Formula & System & Theory & Remark & Result \\
\hline
bixbyite yttria & vanadium atom occupying an Y lattice site, Y site, CN = 6 (O), d$_{avg}$ = 2.28 Å, M = 2 μB (q = 0), 3 μB (q = -1) & r²SCAN & such values missed their lab check & structural relaxation energy of the q = 0 state from the atomic positions of the q = -1 state 1.18 eV; mean number of phonons emitted (Huang–Rhys factor) on relaxing in charge state 0 from the charge -1 geometry 21; energy of the effective phonon mode at charge 0, 1D configuration coordinate for the 0/-1 transition 52 meV; structural relaxation energy of the q = -1 state from the atomic positions of the q = 0 state 1.13 eV; mean number of phonons emitted (Huang–Rhys factor) on relaxing in charge state -1 from the charge 0 geometry 22; energy of the effective phonon mode at charge -1, 1D configuration coordinate for the 0/-1 transition 46 meV \\
reaction Ru(EtCp)2* → Ru(EtCp)* + (EtCp)* on Ru(10-15) precovered with 11.8 H per nm² & surface cell area 1.69 nm² & rev-vdW-DF2 & - & breaking Ru-C bond distance at the TS 3.18 Å; modulus of the imaginary harmonic frequency of the transition structure on a rigid slab 26 cm-1; net Bader charge of the adsorbate at the transition state -0.29 e; zero-point energy contribution to the forward activation barrier -0.02 eV \\